{"compound": "C", "space_group": "Fd-3m", "system": "N on C's site next to S on C's site, charge 0, spin 1/2, about Cs symmetry, nucleus: C with 4 C at 1.53 to 1.58 Å, 2.95 Å from the atom with the most spin, mean of 2 alike", "method": "r2SCAN on HSE06 geometries", "remark": "this charge is never the stable one; in a test radical the isotropic part was over 25% off the all-electron value", "isotropic ¹³C hyperfine coupling a [MHz]": 51.6, "axial ¹³C hyperfine coupling b (A∥ = a + 2b) [MHz]": 0.92}
{"compound": "4H-silicon carbide", "space_group": "#186", "system": "Tc_{Si}, 4H polytype, charge +1, spin 1, on the quasi-cubic site of Si, about C3v symmetry, nucleus: C with 4 Si at 1.87 to 1.89 Å, 4.38 Å from the atom with the most spin, mean of 6 alike", "method": "r2SCAN on HSE06 geometries", "remark": "in a test radical the isotropic part was over 25% off the all-electron value", "isotropic ¹³C hyperfine coupling a [MHz]": 1.23, "axial ¹³C hyperfine coupling b (A∥ = a + 2b) [MHz]": 0.39}